Simulation summary

| Crystal | Symmetry | System | Theory | Remark | CBM effective mass [mₑ] |
|---|---|---|---|---|---|
| Ba2SiOSe3 | P21/m | - | PBEsol | - | 0.70 |
| C12H8AgN5O3 | C2 | at 4.5 GPa | rVV10 | - | 1.87 |
| BaLaNiPO6 | #8 | - | PBEsol | doubtful | 1.93 |
| CsAgAu2Se2 | #12 | -1.6% biaxial strain in the (001) plane | HSE06 | doubtful | 0.38 |